Simulation summary

compound  symmetry  method  result
1T-HfSe2  P-3m1  r2SCAN+rVV10  energy spacing of the two uppermost valence bands 0.00 eV
ZrWFe4  F-43m  r²SCAN  absorption cross section per particle volume (C_abs/V) for a small sphere immersed in water, 400 to 700 nm 11 μm²/μm³; absorption cross section per particle volume (C_abs/V) for a small sphere immersed in water, 700 to 1350 nm 3.7 μm²/μm³
Tm₆BaGe₇O₂₄  No. 11  r²SCAN  electron effective mass mn* (density of states) 0.44 m_e; effective conduction band density of states (300 K) 7.4e+18 cm^-3; splitting between the lowest and second-lowest conduction bands 0.05 eV; effective mass of holes 12 m_e; density-of-states mass md* for holes 9.1 m_e; effective density of states at the valence band edge at 300 K 6.9e+20 cm^-3
BiRu₂La₅  No. 140  r²SCAN  D(EF) with spin-orbit interaction 0.79 per eV per atom